We ran PBEsol on SeZn (+1.5% (001) biaxial strain) and found that its conduction-band effective mass is 0.09 m₀. Experiment gives unstrained SeZn (F-43m) an electron mass of 0.16 m_e (zone-centre band edge, estimated for 0 K).

When Cd2SSe in No. 115 (under uniaxial strain of +1% in the [001] direction) is calculated with AM05, the calculated lowest direct band-gap energy E_dir is 0.704 eV.